First-principles data

| crystal | space group | functional | formation energy per atom [eV atom⁻¹] |
|---|---|---|---|
| Li12Mg17 | I-43m, #217 | r2SCAN | -0.03 |